First-principles data

ordered Hf0.5Zr0.5O2 [No. 7], Y on the Zr site next to La on the Zr site, polar orthorhombic phase, Hf and Zr in alternate (001) planes, charge -1, spin 1/2, about C1 symmetry, nucleus: Zr with 7 O at 2.05 to 2.21 Å, 3.11 Å from the atom with the most spin | PBEsol on HSE06 geometries (remark: this charge is never the stable one; the isotropic part is numerically unsure by about 3 MHz; the isotropic part lacks core polarization) | a_iso(⁹¹Zr) 4.33 MHz
m-ZrO2, Nb on the Zr site next to Ga on the Zr site, charge -1, spin 1/2, about C1 symmetry, nucleus: Zr with 7 O at 2.06 to 2.27 Å, 3.43 Å from the atom with the most spin | r2SCAN on HSE06 geometries (remark: hardly checked against measurements for such a metal; the isotropic part is numerically unsure by about 3 MHz; the isotropic part lacks core polarization; in a test radical the isotropic part was over 25% off the all-electron value) | a_iso(⁹¹Zr) -10.0 MHz